Formula  Space group  System  Theory  Remark  Energy relative to the Cm order [meV/atom]
RhPd$_3$La$_4$  P$\bar{1}$  P1 order with 25% unlike pairs  PET-MAD-S 1.6 (machine-learned potential)  -  -7.084
ZnBeSe$_2$  Cm  -  MACE-MPA-0 (machine-learned potential)  -  27.78
Ti$_3$ZrB$_2$  P1  P1 order with 46% unlike pairs  OFR2  doubtful: it includes the strain energy of another functional's geometry  1.698
Ga$_3$AlIn$_2$Se$_6$  P1  P1 order  HSE06+D3(BJ)  doubtful: it includes the strain energy of another functional's geometry  1.199
AlIn$_3$As$_4$  Cm  P1 order with 46% unlike pairs  MACE-MPA-0 (machine-learned potential)  -  -5.526
Pt$_2$WMoNbSi$_6$  P1  P1 order with 0% unlike pairs  r2SCAN+SOC  doubtful: it includes the strain energy of another functional's geometry  -2.021
PtNi$_2$Co$_2$Fe  Amm2  Amm2 order with 50% unlike pairs  OFR2  doubtful: it includes the strain energy of another functional's geometry  8.583
Al$_3$Sc$_2$SiGe  P$\bar{1}$  P-1 order with 100% unlike pairs  HSE  doubtful: it includes the strain energy of another functional's geometry  0.698
Ag$_2$BaSiS$_3$Se  Cmc2$_1$  -  mBEEF  doubtful: it includes the strain energy of another functional's geometry  0.050
AlCd$_2$AgSe$_4$  P1  P1 order with 58% unlike pairs  MS2  doubtful: it includes the strain energy of another functional's geometry  -11.25
Zn$_3$CaO$_4$  P1  P1 order with 42% unlike pairs  PBEsol+U  doubtful: it includes the strain energy of another functional's geometry  -0.005
Li2HgSiSe3Te  Cc  -  rVV10  doubtful: it includes the strain energy of another functional's geometry  4.862
SnSr$_2$Ba$_2$S$_5$  P1  P1 order with 56% unlike pairs  vdW-DF2  doubtful: it includes the strain energy of another functional's geometry  -7.540
SnHgAg$_2$S$_3$Se  P1  -  HSE  doubtful: it includes the strain energy of another functional's geometry  -5.987
V$_3$TaB$_4$  Pm  -  RPA@r2SCAN  -  -4.360
SnCdCs$_2$TeSe$_3$  Cmm2  -  HSE  -  -0.490
Al$_2$GaInN$_3$P  Imm2  -  r²SCAN  -  6.631
In$_2$AuAg$_3$MgCa  R$\bar{3}$m  -  r²SCAN  doubtful: it includes the strain energy of another functional's geometry  -3.753
Al$_5$Ir$_2$NiCo$_2$  P$\bar{1}$  C2/m order  SOGGA11  doubtful: it includes the strain energy of another functional's geometry  3.704
AgGaSeSO8  C2/m  C2/m order with 100% unlike pairs  LDA  doubtful: it includes the strain energy of another functional's geometry  -1.572
SnCdAg$_2$Se$_3$Te  Amm2  -  B1WC  doubtful: it includes the strain energy of another functional's geometry  36.93
ZrHfS$_2$Se$_2$  Pm  -  r2SCAN+rVV10  -  0.016
Ni$_2$CoWMoSi$_4$  C2  C2 order with 0% unlike pairs  SevenNet-l3i5 (machine-learned potential)  -  0.365
TaNbC2  C2/m  R-3m order  LDA  doubtful: it includes the strain energy of another functional's geometry  -0.243